Calculated properties

GGA-PBEsol run on ordered Cd0.5Zn0.5S (space group No. 115), neutral Cd on the Zn site, supercell size: 32 atoms finished: mean outward shift of the defect site's first shell of neighbours = 0.166 Å, largest shift of a host atom = 0.166 Å
r²SCAN run on Ba2ZrSnO6 (space group No. 225), neutral Sn vacancy defect, supercell size: 40 atoms finished: mean outward shift of the defect site's first shell of neighbours = 0.102 Å, largest shift of a host atom = 0.102 Å